Computed values

PET-OMat-S (machine-learned potential) predicts that tetragonal TiCoPtGa [I-4m2, no. 119] has an elastic constant C44 of 77.70 GPa and a Poisson's ratio (Hill average) of 0.344.
HSE06 hybrid DFT gives the (1 1 0) face of cubic protactinium dioxide [Fm-3m, no. 225] (3.8 Å slab) a calculated band gap of 0.00 eV.
vdW-DF-C09 gives the (010) surface of Fe2HfSi2 [Pbcm] (10.4 Å film) (remark: doubtful) a calculated band gap of 0.00 eV.
BLYP gives Ru7Ir3 [P-6m2] a formation energy of 0.00 eV per atom.
mBEEF gives the (100) surface of CuAl2-type Ta2Ni [I4/mcm] (6.2 Å film) a density of states within about 0.2 eV of the Fermi level of 1.115 states/eV per atom.
r2SCAN+rVV10 predicts that the (0 0 1) face of tetragonal ordered PbS0.5Se0.5 [I4_1/amd, no. 141] (9.0 Å slab) has an electron affinity of 3.57 eV.
r2SCAN meta-GGA gives Ti2Au2C [R-3m] a density of states within about 0.2 eV of the Fermi level of 0.420 states/eV per atom.
GGA-PBEsol predicts that Fe3Ni4Al [I4/mmm] has a magnetic moment of 1.14 μB per atom.